Calculations on a zinc-on-aluminum substitution in Ag2GaAlO4 [P-3m1, No. 164] (1/4 substitution) with WC yield a total spin magnetic moment of the cell of 0.954 μ_B and a maximum atom-resolved spin moment of 0.071 μ_B.
Calculations on neutral lanthanum on the niobium site (site 2 of 2) in LaYNb2O8 [C2, No. 5] (24-atom supercell) with revPBE yield a total spin magnetic moment of the cell of 2 μ_B and a maximum atom-resolved spin moment of 0.450 μ_B.
Calculations on a neutral H interstitial in MgO [Fm-3m] (54-atom cell) with PBEsol+D3(BJ) yield a total spin magnetic moment of the cell of 1 μ_B and a maximum atom-resolved spin moment of 0.302 μ_B.
Calculations on a neutral nitrogen vacancy defect (site 1 of 8) in SiGe5N8 [Pm, No. 6] (28-atom supercell) with DFT (PBEsol) (remark: doubtful: the moment doesn't fit the electron count, so bands are partly filled on this k-mesh) yield a total spin magnetic moment of the cell of 0.889 μ_B and a maximum atom-resolved spin moment of 0.157 μ_B.